zinc-blende aluminum antimonide, Mn substituting for Al, charge -1, 5 unpaired electrons
functional: r²SCAN
radial distance R of the 4 nearest Sb atoms from Mn: 2.71 Å
k$_{stretch}$(Mn–Sb) for the 4 nearest Sb atoms: 4.5 eV/Å²